* Ge(100)-(2×1):H with one H per dimer atom versus amorphous SiO2 with 4.1 OH nm⁻², initial uptake of MoOCl4 with no inhibitor, precursor pressure of 10 Pa: transition-state theory on rev-vdW-DF2//r²SCAN+rVV10 (no better than guessing on published processes) (remark: this method missed its lab check on sticking probabilities; first steps on ideal surfaces, not a film's selectivity; one patch of a glass that a learned potential made; the slab has a lower form; this approach missed its lab check on selectivity; uptake on H-terminated Ge may be too low) log10 of the uptake rate on H-terminated Ge over that on SiO2 (400 °C) -1.9, log10 of the uptake rate on H-terminated Ge over that on SiO2 (550 °C) -1.3